At the ωB97M-V//ωB97X-D3(BJ) level, the gas-phase dissociation MoCl5(NHMe2) → MoCl4(NHMe2) + Cl (remark: not checked against measurements) shows a bond dissociation energy at 0 K of 1.60 eV.
According to LAK on r2SCAN geometries, a Ga atom (bonded to 4 O at 1.82 to 1.87 Å) in a-In–Ga–Zn–O with cation ratio In:Ga:Zn = 1:3:6 (quenched, defect-free, sample ID 1) (remark: such values missed their lab check; a learned potential made the glass) has a ⁷¹Ga quadrupolar coupling constant C_Q of 23.8 MHz.
According to r2SCAN on r2SCAN+rVV10 geometries, a surface O atom (bonded to H and Al, and to Ga of the adsorbate; level with the adsorbate-free surface's top heavy atom) beside intact adsorbed GaCl3 on a-Al2O3 with OH coverage of 7.2 nm⁻² (coverage = 0.90/nm2) (remark: one small patch, and a learned potential made the glass; the surface is metastable, as it has a lower form; a bond of the surface opens) has a ground-state Bader charge of O of -1.41 e and a net Bader charge of the core-ionized oxygen atom, core-hole charge included of -0.86 e.
According to HSE06, substitutional Er on the Si site (Er_Si) in β-Si3N4 (P63/m, #176) (remark: not checked against measurements) has a zero-phonon line for electron capture in charge state 0 of 5.14 eV, a lattice relaxation energy for electron capture by the 0 charge state of 2.16 eV, an emission maximum assuming radiative electron capture by a center of charge 0 of 2.99 eV and a luminescence band width at 300 K for capture of an electron by the defect with charge 0 of 0.94 eV.
According to HSE06, substitutional F at the O site in a-InGaZnO with In:Ga:Zn = 2:1:3 (3-fold O site, pre-defect distances 1.88/1.92 Å to Zn and 2.04 Å to In) (remark: a learned potential made the glass; not checked against measurements; one site in one model) has an energy change on filling the oxygen vacancy from ½F2 (charge 0 before and +1 after, Fermi level at the conduction band edge, negative if favourable) of -4.17 eV and an energy change on filling the oxygen vacancy from ½F2 (charge +2 before and +1 after, Fermi level at the conduction band edge, negative if favourable) of -4.39 eV.
At the transition-state theory on optB88-vdW//r2SCAN+rVV10 (no better than guessing on published processes) level, the initial uptake of tricarbonyl(1,3-cyclohexadiene)ruthenium after the inhibitor (dimethylamino)trimethylsilane (100 Pa; a layer with a one-molecule gap in each cell wherever it stays, which leaves SiOCH with none) on bare Ru(0001) versus methylated amorphous SiO2 (a model of SiOCH), with 2.8 Si-CH3 and 1.4 OH per nm² (precursor at 10 Pa) (remark: r2SCAN+rVV10 missed its lab check on sticking probabilities; first steps on ideal surfaces, not a film's selectivity; one patch of a glass that a learned potential made; the limits are for a further step that takes 1 s or no time; the slab may have a lower form; this approach missed its lab check on selectivity; uptake on Ru(0001) may be too high) shows a lower limit of log_10[R_uptake(Ru(0001))/R_uptake(SiOCH)] at 150 °C of 11.7, a lower limit of log_10[R_uptake(Ru(0001))/R_uptake(SiOCH)] at 250 °C of 10.7, a lower limit of log_10[R_uptake(Ru(0001))/R_uptake(SiOCH)] at 350 °C of 10.0, an upper limit of log10(R_Ru(0001)/R_SiOCH) for uptake at 150 °C of 13.3, an upper limit of log10(R_Ru(0001)/R_SiOCH) for uptake at 250 °C of 12.6 and an upper limit of log10(R_Ru(0001)/R_SiOCH) for uptake at 350 °C of 11.4.
At the PBEsol level, the Σ83 (119)[1-10] symmetric tilt grain boundary in rock-salt ZrN (remark: not checked against measurements; the cut leaves faces that lie above the crystal's plain ones) shows a work of separation, W_sep of 1.63 J m⁻².
According to r2SCAN-D4//ωB97X-D3(BJ), the electron-induced dipolar dissociation of gaseous SiFCl2 into Cl⁻ and SiFCl⁺ (remark: not checked against measurements) has a thermodynamic threshold energy at 0 K of 9.32 eV.
At the HSE06 level, a N vacancy next to H in an interstitial position (V_N–H_i) in w-AlN (charge +1, spin 1/2, about C1 symmetry, nucleus: Al with 1 H at 1.79 Å and 3 N at 1.84 to 1.85 Å, 3.43 Å from the atom with the most spin) (remark: this charge is never the stable one; the isotropic part lacks core polarization) shows a smallest-magnitude principal value of the ²⁷Al hyperfine tensor of 25.9 MHz, a principal ²⁷Al hyperfine coupling of second-largest magnitude of 26.2 MHz and a principal ²⁷Al hyperfine coupling of largest magnitude of 38.3 MHz.
According to r2SCAN+rVV10 with PBEsol's Born charges and ε∞, Hf3Sr4O10 (P21/c, #14) (remark: the Ruddlesden-Popper cell can't hold tilts that may lower it) has a static dielectric constant κ (at 0 K) of 25.0.
At the a collision-limit estimate on ωB97M(2)//PBE0-D3(BJ) level, the gas-phase reaction LuBr3 → LuBr2 + Br (remark: not checked against measurements) shows an upper bound on log10(k∞/s⁻¹) at 200 °C of -30.6, an upper bound on log10(k∞/s⁻¹) at 300 °C of -22.3 and an upper bound on log10(k∞/s⁻¹) at 400 °C of -16.4.
At the transition-state theory on PBE0-D3(BJ) level, the gas-phase reaction GaH2(CF3) → GaH + CHF3 (remark: not checked against measurements) shows a log10 of the HPL rate constant k∞ in s⁻¹ at 200 °C of -12.8, a log10 of the HPL rate constant k∞ in s⁻¹ at 300 °C of -8.2 and a log10 of the HPL rate constant k∞ in s⁻¹ at 400 °C of -4.9.